Simulation summary

When Cu2CdTiTe4 (I-42m) (+1% uniaxial strain along [110]) is calculated with PBE, the E_strain is 0.349 meV per atom and the uniaxial stress (+ tensile, − compressive) is 0.397 GPa.
When Sn₂SSe (R3̄m) ((112̄0) biaxial strain, ε = -1.5%) is calculated with PBEsol, the E_strain is 3.549 meV per atom and the average in-plane stress (tensile positive) is -1.556 GPa.
When Al₄Sb₃As (Amm2) (+1.6% biaxial (001) strain at constant perpendicular cell length) is calculated with PBE+D3, the E_strain is 5.441 meV per atom and the average in-plane stress (tensile positive) is 1.871 GPa.
We ran GFN1-xTB (tight binding) on zinc-blende GaAs (F-43m) (+3% biaxial strain in the (001) plane) and found that its E_strain is 10.30 meV per atom and its average in-plane stress (tensile positive) is 2.199 GPa.
We ran EAM (force field) on L10 FeNi (P4/mmm) (-1% uniaxial strain along [110]) and found that its E_strain is 0.706 meV per atom and its uniaxial stress (+ tensile, − compressive) is -2.176 GPa.
When SnGe (Pmma) (+1.5% [100]/[010] shear strain) is calculated with PBE+D3(BJ), the E_strain is 0.428 meV per atom and the shear stress component is 0.303 GPa.
When SiCO₄ (P2₁) ((010) biaxial strain, ε = +0.8%) is calculated with LDA, the E_strain is 0.750 meV per atom and the average in-plane stress (tensile positive) is 1.552 GPa.
We ran PET-OMat-S (machine-learned potential) on CdZnSSe (P3m1) (-1% biaxial strain in the (0001) plane) and found that its E_strain is 1.582 meV per atom and its average in-plane stress (tensile positive) is -1.050 GPa.
When HgZnSeTe (R3m) ((101̄0) biaxial strain, ε = -3%) is calculated with PET-MAD-S 1.6 (machine-learned potential), the E_strain is 12.53 meV per atom and the average in-plane stress (tensile positive) is -2.296 GPa.
When B₂NP (R3m) ((0001) biaxial strain, ε = +2%) is calculated with LDA, the E_strain is 11.09 meV per atom and the average in-plane stress (tensile positive) is 9.950 GPa.
When Ti₂LaKO₆ (Amm2) ((001) biaxial strain, ε = +0.5%) is calculated with PBEsol, the E_strain is 0.687 meV per atom and the average in-plane stress (tensile positive) is 1.877 GPa.
When NbKO₂S (P4mm) ((001) biaxial strain, ε = +3%) is calculated with MACE-MPA-0 (machine-learned potential), the E_strain is 19.66 meV per atom and the average in-plane stress (tensile positive) is 5.307 GPa.
When Ti₅HfN₆ (P1̄) (+2.4% biaxial (100) strain at constant perpendicular cell length) is calculated with MACE-MPA-0 (machine-learned potential), the E_strain is 20.90 meV per atom and the average in-plane stress (tensile positive) is 13.09 GPa.
We ran EAM (force field) on MgAg6 (I4/mmm) (-1% uniaxial strain along [100]) and found that its E_strain is 0.461 meV per atom and its uniaxial stress (+ tensile, − compressive) is -0.868 GPa.
We ran PBE on CaMgH4 (P21/m) (-2.25% biaxial strain in the (010) plane) and found that its E_strain is 2.903 meV per atom and its average in-plane stress (tensile positive) is -1.810 GPa.
We ran MACE-MPA-0 (machine-learned potential) on Sr2RuNbO6 (C2/m) (+1.6% biaxial strain in the (001) plane, other dimensions held) and found that its E_strain is 6.741 meV per atom and its average in-plane stress (tensile positive) is 5.021 GPa.
We ran rigid-ion Morse (force field) on cubic BaSnO3 (Pm-3m) (+0.75% uniaxial strain along [110]) and found that its E_strain is 0.569 meV per atom and its uniaxial stress (+ tensile, − compressive) is 1.726 GPa.
When NbTaSe₅ (Cm) (uniaxial [001] strain of +3%, laterally clamped) is calculated with PBE, the E_strain is 1.109 meV per atom and the uniaxial stress (+ tensile, − compressive) is 0.561 GPa.
We ran GFN1-xTB (tight binding) on Al₄PAs₃ (Pmm2) ((001) biaxial strain, ε = +1.5%) and found that its E_strain is 2.431 meV per atom and its average in-plane stress (tensile positive) is 1.174 GPa.
We ran PBE+D3(BJ) on TiZrCl₈ (P2) ((001) biaxial strain, ε = +1.5%) and found that its E_strain is 0.821 meV per atom and its average in-plane stress (tensile positive) is 0.509 GPa.
When SnPbLi₂ (P4/mmm) (uniaxial [110] strain of +3%, laterally clamped) is calculated with PBE (remark: doubtful), the E_strain is 3.358 meV per atom.
When FeCoPtNi (Pmmm) (+2% biaxial strain in the (001) plane) is calculated with PET-OMat-S (machine-learned potential), the E_strain is 7.851 meV per atom and the average in-plane stress (tensile positive) is 4.840 GPa.
When a sheet of GaTe (uniaxial strain εyy = +2%, y in-plane and ⊥ shortest lattice vector) is calculated with PBEsol+D3 (remark: doubtful: it includes the strain energy of another functional's geometry), the E_strain is 3.249 meV per atom.
When ZrHfN₂ (P6̄m2) (-3% biaxial (0001) strain at constant perpendicular cell length) is calculated with PET-OMAD-S (machine-learned potential), the E_strain is 41.55 meV per atom and the average in-plane stress (tensile positive) is -20.50 GPa.